Calculated properties

When TlEr$_{3}$Te$_{2}$ (No. 71) is calculated with HSE06 hybrid DFT (remark: 4f levels left out), the theoretical band gap is 0.00 eV. We ran r2SCAN+rVV10 on CaPbTe$_{2}$ (No. 166) and found that its theoretical band gap is 1.87 eV.